Computed values

[PBEsol] Ti2MgSrO6 (#99): formation energy from the elements = -3.05 eV atom⁻¹
[PBE+U] Mn2S3O8 (#15): formation energy from the elements = -1.77 eV atom⁻¹